rev-vdW-DF2 with HSE06 band edges predicts that Hf on Y's site in YAG (Y3Al5O12) (Ia-3d) (with the pure elements as reservoirs) (remark: not checked against measurements) has a formation energy (EF = Eg/2) of 0.32 eV and a most stable charge state with the Fermi level at midgap of 1 e.